Simulation summary

When a shorted capacitor of wurtzite Al0.67Sc0.33N (0001) between Mo(110) electrodes (8 cation planes thick, ordered alloy with zigzag chains of the rarer cation, bcc Mo strained to fit the film, single domain, with 1/3 O added for each outermost cation at its top interface, polarized toward the top interface, at the interface that the polarization points toward) is calculated with r²SCAN+rVV10 (remark: not checked against measurements; an interface reacted), the surface density of contacts between the film's N and the electrode's Mo is 4.8 per nm², the closest N(film)···Mo(electrode) contact is 2.02 angstrom, the average N(film)–Mo(electrode) contact distance is 2.26 angstrom, the surface density of contacts between the film's O and the electrode's Mo is 7.2 per nm², the closest O(film)···Mo(electrode) contact is 2.04 angstrom and the average O(film)–Mo(electrode) contact distance is 2.13 angstrom.